Computed values

Crystal; Space group; Case; Theory; Remark; Result
Mg2Cd3Se3Te2; R3m; (11-20) surface, 8.8 Å film; HSE06; -; theoretical electronic band gap 2.43 eV
HgZnS2; -; (11-20) film, about 8 Å thick (on the ordered crystal's own axes), with Te for the outermost S; HSE06; -; ionization potential (IP) 5.99 eV
ZrTiSi; P31m; Ga substituting for Si (next to 6 Ti and 3 Zr), 1 in 9; SG4; -; substitutional energy 1.44 eV
Mg2Sr3BaS4Br4; Amm2; -; r²SCAN; doubtful; harmonic mean of the directional hole effective masses 0.770 m_0